First-principles data

unsupported (100) nanosheet comprising 6 cationic layers of orthorhombic Pca21-Hf0.5Zr0.5O2, polar axis c, Hf and Zr in alternate planes, 1×2 cell, bare, doped with 1 Zn for Hf and 1 O vacancy per 51 Å² cell, dopants in the middle layers by PBEsol on r²SCAN+rVV10 geometries (remark: not checked against measurements; the doped film is only metastable; includes a rearrangement of a face; its sign can depend on which middle layer the dopants took) -> change with doping in E_vac(high) − E_vac(low), with high and low denoting the faces as ranked before doping 0.06 eV
unsupported (001) nanosheet comprising 6 cationic layers of orthorhombic Pca21-Hf0.5Zr0.5O2, polar axis c, Hf and Zr in alternate planes, 1×2 cell, with 2 × (OH⁻ added on the positive face and H⁺ added on the negative face), doped with 1 Ba for Hf and 1 O vacancy per 53 Å² cell, dopants in the outermost cation layer at the polarization's positive face by r²SCAN+rVV10 (remark: not checked against measurements; includes a lasting rearrangement of the host; sensitive to the arrangement of H) -> change in vacuum-level discontinuity on dopant incorporation (surface with positive polarization charge minus surface with negative polarization charge) 0.23 eV
unsupported (111) nanosheet comprising 6 cationic layers of orthorhombic Pca21-HfO2, polar axis c, 1×2 cell, with 2 × (OH⁻ added on the positive face and H⁺ added on the negative face), doped with 2 Al for Hf and 1 O vacancy per 90 Å² cell, dopants in the outermost cation layer at the polarization's positive face by LDA on r²SCAN+rVV10 geometries (remark: not checked against measurements; includes a lasting rearrangement of the host; sensitive to the arrangement of H) -> change in vacuum-level discontinuity on dopant incorporation (surface with positive polarization charge minus surface with negative polarization charge) 0.19 eV